[DLPNO-CCSD(T)/CBS//B3LYP-D4 plus ωB97M-V/SMD solvation] the aqueous reaction H2O2 + SiF(OH)2(OSiH3) → SiF(OH)2(OOH) + SiH3(OH), undissociated molecules at 1 mol/L in pure water, no explicit solvent (remark: checked against only a few measurements): Gibbs energy of reaction at 25 °C = 35.1 kJ/mol
[r2SCAN+SOC + Boltzmann transport with a constant mean free path] Na3Pt4Ge4 (space group I-43m), r2SCAN structure (remark: the same calculation in r2SCAN missed its lab check): apparent carrier density from the size of the mean Hall coefficient at 295 K = 23.5 ×10²² cm⁻³, Hall mobility at 295 K per nm of mean free path = 0.0985 cm²/(V s)
[HSE06 on r2SCAN+rVV10 geometries] wurtzite-structure Zn0.67Mg0.33O with 4.17% cation-site occupancy by yttrium and 2.08% charge-compensating metal-site vacancies, fully relaxed, one Zn29Mg16Y2O48 SQS, uniform switching through the layered hexagonal (P6_3/mmc) structure (remark: not checked against measurements): switching barrier = 43.8 meV per formula unit
[rev-vdW-DF2 with HSE06 band edges] rhombohedral BaTiO3, B substitutional on Ba (B(Ba)), chemical potentials referenced to the elemental phases (remark: not checked against measurements): formation energy with Fermi level in mid gap = 3.34 eV, most stable charge with Fermi level in mid gap = 1 e
[B2GP-PLYP-D3(BJ)//ωB97X-D3(BJ)] gas-phase dissociation Ru(Me-amd)(CO) → Ru(CO) + Me-amd, Me-amd: N,N'-dimethylacetamidinato (remark: not checked against measurements): bond dissociation energy at 0 K = 3.63 eV
[HSE06 hybrid DFT] monoclinic InGaZnO4 (space group P2/m), Si–O defect pair (Si(Ga)–O(i)), Ga and Zn ordered in rows, charge 0, spin 1/2, about C1 symmetry, nucleus: O with 2 Ga at 1.86 to 2.10 Å and 2 Zn at 1.93 to 2.01 Å, 4.61 Å from the atom with the most spin (remark: this charge is never the stable one): net p spin on the atom (in its PAW sphere) = 0.020 electrons
[transition-state theory on ωB97M-V//r2SCAN+rVV10] amorphous SiO2 with 4.1 OH per nm², reaction O-H* + AlMe3 → O-AlMe2* + CH4 (AlMe3 = trimethylaluminium), 1.45 nm² cell, gas at 10 Pa (remark: r2SCAN+rVV10 missed its lab check on sticking probabilities; one patch of a glass that a learned potential made; the slab has a lower form): log10 of the net rate per site in s⁻¹, ignoring competing reactions (150 °C) = 4.5, log10 of the net rate per site in s⁻¹, ignoring competing reactions (250 °C) = 4.4, log10 of the net rate per site in s⁻¹, ignoring competing reactions (350 °C) = 4.3, log10 of the net rate per site in s⁻¹, ignoring competing reactions (450 °C) = 3.9
[DLPNO-CCSD(T)/CBS//B3LYP-D4 plus ωB97M-V/SMD solvation] transformation of SiF3(SnH3) plus H2O2 into SiF3(OSnH3) plus H2O under aqueous conditions, in pure water, 1 M undissociated molecules, continuum solvation only (remark: checked against only a few measurements): Gibbs energy of reaction at 25 °C = -489.3 kJ/mol
[r2SCAN on HSE06 geometries] α-Al2O3 (space group R-3c), interstitial O, charge +1, spin 1/2, about C1 symmetry, nucleus: O with 4 Al at 1.85 to 2.06 Å, 2.2 Å from the atom with the most spin (remark: in a test radical the isotropic part was over 25% off the all-electron value): isotropic ¹⁷O hyperfine coupling a = -34.0 MHz, axial ¹⁷O hyperfine coupling b (A∥ = a + 2b) = -26.8 MHz
[r2SCAN meta-GGA] monoclinic HfZrO4 (space group Pc), H–O defect pair (H(i)–O(i)), polar orthorhombic phase, Hf and Zr in alternate (001) planes, charge -3, atom: Hf with 8 O at 2.07 to 2.35 Å, 2.1 Å from the defect: Bader charge of Hf (ground state) = 2.62 e, change in the Bader charge of Hf (from the perfect crystal) = -0.04 e
[DFT-LDA] rutile TiO2 with 2 Ti replaced by Al and 1 oxygen vacancy in a supercell of 16 formula units, lowest-energy configuration found, (101) film strained 50% of the way to the SnO2 lattice, space group P1, ideal rutile axes (remark: the same calculation in r2SCAN+rVV10 missed its lab check; the rutile cell can't hold a distortion that may lower it; for one orientation of the dopants; the cell is polar, so this may be a frozen ferroelectric's response; r2SCAN+rVV10 missed a lab check of how strain shifts anatase's soft mode; undoped rutile TiO2 comes out much too soft): soft-mode frequency along a = 88 cm-1, soft-mode frequency along b = 88 cm-1, soft-mode frequency along c = 88 cm-1, soft-mode share of the ionic permittivity along a = 0.26, soft-mode share of the ionic permittivity along b = 0.20, soft-mode share of the ionic permittivity along c = 0.25
[rev-vdW-DF2//r2SCAN+rVV10] initially bare AlN(10-10), after adsorbing 2.2 Cl per nm², 0.93 nm² cell: shift of the vacuum level from the unmodified surface (against the potential deep in the slab) = 0.53 eV
[r2SCAN+rVV10 on rev-vdW-DF2 geometries] bare Mo(110), ordered monolayer of the carboxylic acid C5H10O2 (R-COOH → RCOO* + ½ H2, R = butyl), 4.09 molecules per nm², 2 per cell (remark: not checked against measurements): work function of the uncoated surface = 4.77 eV
[transition-state theory on ωB97M-V//PBE0-D3(BJ)] the gas-phase reaction TeH(tBu) → Te + isobutane (remark: not checked against measurements; the products need a change of spin): log10 of the high-pressure rate constant in s⁻¹ (200 °C) = -4.9, log10 of the high-pressure rate constant in s⁻¹ (300 °C) = -1.7, log10 of the high-pressure rate constant in s⁻¹ (400 °C) = 0.5
[DFT (PBEsol)] polar orthorhombic (Pca21) Hf0.5Zr0.5O2 with Sr on 3.12% of the cation sites and compensating vacancies on 1.56% of the O sites, (111) thin film under +1% epitaxial strain, equal biaxial, one Zr16Hf15SrO63 SQS supercell, single-domain, Cartesian 1 along the longest lattice vector of the polar cell, 3 along +P with fluorite as the zero of polarization (remark: not checked against measurements): elastic constant C44 = 80 GPa, elastic constant C55 = 73 GPa, elastic constant C66 = 106 GPa
[r2SCAN meta-GGA] Pt (space group Fm-3m), Cl trapped at a vacancy, Cl next to 9 Pt, including the vacancy's formation, Cl taken from Cl2 gas (remark: not checked against measurements; run without spin, though r2SCAN would give the crystal moments): solution energy (without zero-point energy) = 2.59 eV, solution energy (with zero-point energy) = 2.61 eV
[r2SCAN meta-GGA] ZnO (P63mc) with Al on 2.78% of the Zn sites (1.2×10²¹ cm⁻³), periodic array of neutral dopants, at the undoped r2SCAN lattice (remark: not checked against measurements): change from spin-orbit coupling in the Fermi level's depth in the band (undoped host with as many electrons in rigid bands) = 0.001 eV
[PBE0-D3(BJ)//ωB97X-D3(BJ)] gas-phase dissociative electron attachment e⁻ + MoO2(Me-amd) → MoO(Me-amd)⁻ + O, Me-amd: N,N'-dimethylacetamidinato (remark: not checked against measurements; a ground state's spin is unsure): thermochemical threshold energy at 0 K = 6.46 eV
[HSE06 ΔSCF] HfO2/nitrided SiO2 on Si(001), mean line of the regular Si atoms inside the amorphous SiO2 on the channel's lower face in a stack (remark: one small model of the interface; includes this model's interface dipole): core-level Si 2p binding energy (from the valence band maximum of Si, calibrated to one measured line) = 102.89 eV
[HISS] N dangling-bond defect (two Si back bonds) near the nitrogen-incorporated SiO2/Si(110) interface, 0.2 Å from interface 2 on the Si side (remark: one site in one model; one charge is only metastable; the defect moves or rebonds away from this site; the same calculation in HSE06 failed its lab check): transition level above valence band of Si (0/-1) = 1.70 eV
[HSE06 on r2SCAN geometries] amorphous In-Zn oxide (In:Zn = 1:3), In atom (bonded to 5 O; to 6 O without the defect; 2.67 Å from the defect) at an O vacancy (charge +2; the missing O was bonded to 3 In and 1 Zn; nearest metals Zn at 1.7 Å, In at 2.6 Å, In at 2.7 Å, In at 2.8 Å and Zn at 3.2 Å) (remark: such values missed their lab check, which had only other elements; a learned potential made the glass; includes a lasting rearrangement of the glass): quadrupole coupling C_Q of ¹¹⁵In = 184 MHz
[r2SCAN+rVV10] Rh(111) surface at 1/4 monolayer nitrogen coverage (remark: the slab's magnetism may be an artefact; the added element's arrangement is assumed): work function = 5.67 eV
[HSE06 hybrid DFT] O vacancy in the near-interface region of SiO2 on polar-face GaN, 1.8 Å into the amorphous SiO2 from interface 2, the N face, (000-1), of GaN against SiO2, at a site bonded to 1 Ga + 1 Si (remark: one site in one model; a metastable level; the defect moves or rebonds away from this site; not converged with the cell's size; this method missed its lab check; includes rebonding): vertical level above valence band of GaN (charge +1 to 0) = 3.72 eV, relaxation energy after the vertical transition (charge +1 to 0) = 2.39 eV, vertical level above valence band of GaN (charge 0 to +1) = -0.11 eV, relaxation energy after the vertical transition (charge 0 to +1) = 1.44 eV, mass-weighted displacement ΔQ between the charge states (+1/0) = 13.5 amu^½ Å
[r2SCAN meta-GGA] the asymmetric 54.0° grain boundary (-2 -11 8)/(-4 -1 2) (Σ63) in CsCl-type NiAl (remark: may depend on the cell's size): excess volume per area = 0.31 Å, shortest Al-Al distance = 2.51 Å, shortest Al-Ni distance = 2.27 Å, shortest Ni-Ni distance = 2.40 Å
[scalar-relativistic CCSD(T)] Ni + Zn system (two neutral atoms in free space), zero of energy at infinitely separated atoms, lowest electronic state obtained (remark: not checked against measurements): interaction energy (2.2 Å apart) = -0.265 eV
[r2SCAN+rVV10] freestanding (011)-oriented HfO2 thin film 6 cation layers thick, cut from the ferroelectric orthorhombic Pca2_1 phase, polar c axis, 37 Å² surface cell with 3 H2O adsorbed per face and 1 H⁺ moved from the P+ face to the P− face (remark: not checked against measurements): mean bond length of O bound to 3 cations (at the polarization's positive face) = 2.10 Å, mean Bader charge of O bound to 3 cations (at the polarization's positive face) = -1.31 e, mean bond length of OH bound to 1 cation (at the polarization's positive face) = 2.06 Å, mean Bader charge of OH bound to 1 cation (at the polarization's positive face) = -0.68 e, mean bond length of OH bound to 2 cations (at the polarization's positive face) = 2.15 Å, mean Bader charge of OH bound to 2 cations (at the polarization's positive face) = -0.69 e
[r2SCAN meta-GGA] a CuInP2S6-type monolayer of CuInP2S6, at -4% biaxial strain, relaxed from a polar start, dipole pointing up (remark: the same calculation in r2SCAN+rVV10 missed its lab check): height of the mobile cation above the layer's middle = 1.384 Å
[DD-PBE0] interstitial O in non-crystalline Ga-Zn oxide of metal ratio Ga:Zn = 5:1, site forming a peroxide in charge state 0, one O bonded to Ga (1.88 Å) and Zn (2.33 Å), the other to Ga (1.96 Å) and Zn (2.05 Å) (remark: a learned potential made the glass; not checked against measurements, and a related check on crystals missed; a single hole may be bound too weakly; one site in one model): effective correlation energy U = -0.89 eV
[r2SCAN meta-GGA] amorphous multicomponent oxide with In, Ga and Zn cations in a mole ratio of 4:1:1, Zn atom (bonded to 4 O; 3.26 Å from the defect) at an O vacancy (charge 0; the missing O was bonded to 3 In and 1 Zn; nearest metals In at 1.7 Å, In at 2.1 Å, Zn at 2.3 Å, In at 2.4 Å and Zn at 3.3 Å) (remark: not checked against measurements; a learned potential made the glass; it may ionize in a larger cell; with the core hole its sign may differ): initial-state Zn 1s binding-energy shift (relative to its element's mean in the defect-free film) = 0.03 eV, initial-state Zn 1s binding-energy shift (relative to the same atom without the defect) = 0.09 eV
[transition-state theory on optB88-vdW//r2SCAN+rVV10] hydroxylated (-111) surface of monoclinic ZrO2, with 4.5 bridging OH groups per nm², reaction O-H* + Ru(EtCp)2 → O-Ru(EtCp)* + EtCpH (Ru(EtCp)2 = bis(ethylcyclopentadienyl)ruthenium) at a full inhibitor layer of butylphosphonic acid (bound by BuPO3H2 + OH* → PC4H10O3* + H2O; 4.5 per nm²), 1.33 nm² slab cell, gas phase at 10 Pa (remark: not checked against measurements; from a constrained structure, not a true saddle; the final products' energy is unknown; the reference layer relaxed to a lower form; with estimated vibrations): log10 of the net rate per site in s⁻¹, ignoring competing reactions (150 °C) = -107.8, log10 of the net rate per site in s⁻¹, ignoring competing reactions (250 °C) = -87.6, log10 of the net rate per site in s⁻¹, ignoring competing reactions (350 °C) = -73.8
[DFT (PBEsol)] cubic La4As3 (space group I-43d), r²SCAN geometry (remark: without dispersion, so weakly bound layers or chains may lie too far apart): mean Fermi velocity = 2.17 ×10⁵ m/s
[B3LYP-D4/C-PCM] aqueous cleavage of the Sn-O bond of Sn(CH3)(OH)2-OSn(OH)2CH3 (a cluster model of a tin-oxo resist) by HF with H3O⁺, 1 M pre-complexed etchant, +3 explicit H2O, new metal-ligand bond forms first (remark: this method missed its lab check; the metal has fewer neighbors than in many solids, so may react far more easily than its film; the metal may hold too few waters; ωB97M-V's barriers on metals are below measured ones; forms with a further bridge, which can be much lower, were left out): Gibbs energy rise at 25 °C (between the two points that set ωB97M-V's barrier) = 38.7 kJ/mol